B2GP-PLYP-D3(BJ)//ωB97X-D3(BJ) predicts that the gas-phase ion-pair formation e⁻ + GeF3Cl → GeF2Cl⁺ + F⁻ + e⁻ (remark: not checked against measurements) has a thermochemical threshold at 0 K of 11.26 eV.
ωB97M-V//ωB97X-D3(BJ) gives the gas-phase dissociative electron attachment e⁻ + Ge(tBu)Cl3 → GeCl3⁻ + tBu (remark: not checked against measurements) a thermochemical threshold at 0 K of -0.75 eV.
r2SCAN-D4//ωB97X-D3(BJ) predicts that the gas-phase dissociative ionization e⁻ + SnCp → Sn + Cp⁺ + 2 e⁻ (remark: not checked against measurements; an atom's spin-orbit lowering may be too small) has a thermochemical threshold at 0 K of 10.55 eV.
B2GP-PLYP-D3(BJ)//ωB97X-D3(BJ) predicts that the ionizing electron–molecule collision e + P(SH) → SH + P⁺ + 2e in the gas phase (remark: not checked against measurements; a ground state's spin is unsure) has a thermochemical threshold at 0 K of 13.00 eV.
r2SCAN-D4//ωB97X-D3(BJ) gives the gas-phase dissociative ionization e⁻ + Pt(CO)2(SMe2) → Pt(CO)(SMe2) + CO⁺ + 2 e⁻ (remark: not checked against measurements) a thermochemical threshold at 0 K of 15.00 eV.
CCSD(T)//ωB97X-D3(BJ) gives the gas-phase dissociative ionization e⁻ + Se(NH2)(OiPr) → Se(NH2)⁺ + OiPr + 2 e⁻ (remark: not checked against measurements) a thermochemical threshold at 0 K of 10.89 eV.
ωB97M-V//ωB97X-D3(BJ) gives the gas-phase dissociative ionization e⁻ + MoCl4(NMe2) → MoCl3(NMe2)⁺ + Cl + 2 e⁻ (remark: not checked against measurements) a thermochemical threshold at 0 K of 9.81 eV.
PBE0-D3(BJ)//ωB97X-D3(BJ) gives the gas-phase dissociative ionization e⁻ + GaF2Br → GaFBr⁺ + F + 2 e⁻ (remark: not checked against measurements) a thermochemical threshold at 0 K of 13.41 eV.
CCSD(T)//ωB97X-D3(BJ) gives the gas-phase dissociative ionization e⁻ + Se(SiH3)Cl → SeCl + SiH3⁺ + 2 e⁻ (remark: not checked against measurements) a thermochemical threshold at 0 K of 11.08 eV.
PBE0-D3(BJ)//ωB97X-D3(BJ) gives electron-impact ion-pair formation from gas-phase HfF<sub>4</sub>(PH<sub>3</sub>) producing HfF<sub>4</sub>⁻ and PH<sub>3</sub>⁺ (remark: not checked against measurements) a thermochemical threshold at 0 K of 9.72 eV.
r2SCAN-D4//ωB97X-D3(BJ) gives the gas-phase dissociative ionization e⁻ + GaMe2(SiMe3) → GaMe2⁺ + SiMe3 + 2 e⁻ (remark: not checked against measurements) a thermochemical threshold at 0 K of 8.75 eV.
PBE0-D3(BJ)//ωB97X-D3(BJ) gives the gas-phase ion-pair formation e⁻ + Zr(iPr)Cl3 → Zr(iPr)Cl2⁺ + Cl⁻ + e⁻ (remark: not checked against measurements) a thermochemical threshold at 0 K of 8.00 eV.
PBE0-D3(BJ)//ωB97X-D3(BJ) gives the gas-phase DEA channel IrBr(CO) + e⁻ → IrBr⁻ + CO (remark: not checked against measurements; a ground state's spin is unsure) a thermochemical threshold at 0 K of 0.86 eV.
ωB97M-V//ωB97X-D3(BJ) predicts that the gas-phase dissociative electron attachment e⁻ + SeH(tBu) → SeH⁻ + tBu (remark: not checked against measurements) has a thermochemical threshold at 0 K of 0.41 eV.
PBE0-D3(BJ)//ωB97X-D3(BJ) predicts that the gas-phase ion-pair formation e⁻ + Fe(CO)(NO)2 → Fe(CO)(NO)⁺ + NO⁻ + e⁻ (remark: not checked against measurements; a ground state's spin is unsure) has a thermochemical threshold at 0 K of 9.15 eV.
r2SCAN-D4//ωB97X-D3(BJ) predicts that the gas-phase dissociative electron attachment e⁻ + AsH2(NMe2) → AsH2⁻ + NMe2 (remark: not checked against measurements) has a thermochemical threshold at 0 K of 0.86 eV.
r2SCAN-D4//ωB97X-D3(BJ) gives the gas-phase dissociative ionization e⁻ + Ru(dmae)2 → Ru(dmae) + dmae⁺ (rearranged) + 2 e⁻ (dmae: 2-dimethylaminoethoxo) (remark: not checked against measurements; a ground state's spin is unsure) a thermochemical threshold at 0 K of 10.12 eV.
B2GP-PLYP-D3(BJ)//ωB97X-D3(BJ) predicts that the gas-phase dissociative ionization e⁻ + MoCl(OEt) → MoCl + OEt⁺ (rearranged) + 2 e⁻ (remark: not checked against measurements) has a thermochemical threshold at 0 K of 9.98 eV.
PBE0-D3(BJ)//ωB97X-D3(BJ) predicts that the gas-phase ion-pair formation e⁻ + IrO2Br2 → IrOBr2⁺ + O⁻ + e⁻ (remark: not checked against measurements) has a thermochemical threshold at 0 K of 11.12 eV.
ωB97M-V//ωB97X-D3(BJ) predicts that the gas-phase dissociative ionization e⁻ + Zr(NH2)3(NMe2) → Zr(NH2)3⁺ + NMe2 + 2 e⁻ (remark: not checked against measurements) has a thermochemical threshold at 0 K of 9.45 eV.
PBE0-D3(BJ)//ωB97X-D3(BJ) gives the gas-phase dissociative electron attachment e⁻ + Ti(NMe2)3 → Ti(NMe2)2⁻ + NMe2 (remark: not checked against measurements) a thermochemical threshold at 0 K of 3.19 eV.
B2GP-PLYP-D3(BJ)//ωB97X-D3(BJ) gives the gas-phase dissociative electron attachment e⁻ + GeCl3(OiPr) → GeCl2(OiPr) + Cl⁻ (remark: not checked against measurements) a thermochemical threshold at 0 K of 0.35 eV.
ωB97M-V//ωB97X-D3(BJ) gives the Mg⁺ + S + 2e⁻ channel of gas-phase MgS electron ionization (remark: not checked against measurements) a thermochemical threshold at 0 K of 9.66 eV.
B2GP-PLYP-D3(BJ)//ωB97X-D3(BJ) gives the gas-phase dissociative ionization e⁻ + i-C4H10 → tBu⁺ + H + 2 e⁻ (parent molecule: isobutane) (remark: this method's mean absolute error is over its lab check's limit) a thermochemical threshold at 0 K of 10.68 eV.